Computed values

the gas-phase dissociation TiH3Cl⁺ (rearranged) → TiH3⁺ (rearranged) + Cl was studied in ωB97M-V//ωB97X-D3(BJ) (remark: not checked against measurements; unsure, as CCSD(T) disagrees), where its dissociation energy at 0 K equals 3.68 eV.